Computed values

| Crystal | Space group | Method | Result |
|---|---|---|---|
| cubic InPd4Y | F-43m | r²SCAN | ε″ (interband, 3 eV) 9.9; ε″ (interband, 5 eV) 7.6 |
| monoclinic MgYZn11 | C2/m | r²SCAN | ε″ (interband, 3 eV) 16; ε″ (interband, 5 eV) 3.9 |
| orthorhombic Ba3Si3Zn | Imm2 | r²SCAN | ε″ (interband, 0.5 eV) 8.3; ε″ (interband, 0.75 eV) 13; ε″ (interband, 1 eV) 16; ε″ (interband, 1.25 eV) 14; ε″ (interband, 1.5 eV) 16; ε″ (interband, 2 eV) 11 |
| UHg2 | P6/mmm | r²SCAN | ε″ (interband, 0.5 eV) 69; ε″ (interband, 0.75 eV) 50; ε″ (interband, 1 eV) 49; ε″ (interband, 1.25 eV) 44; ε″ (interband, 1.5 eV) 38; ε″ (interband, 2 eV) 27 |